{"formula": "3C-silicon carbide", "case": "Cd dopant on a Si site, in the q = -2 charge state", "xc": "r2SCAN + T-matrix", "remark": "not checked against measurements; the defect's scattering is probably a little low; a weak resonance can come from the cell's size", "resonant phonon-scattering frequency [THz]": 4.1}
{"formula": "the gas-phase dissociative electron attachment e⁻ + Sb(SH)2 → Sb(SH) + SH⁻", "xc": "CCSD(T)//ωB97X-D3(BJ)", "remark": "not checked against measurements", "thermochemical threshold energy at 0 K [eV]": 0.13}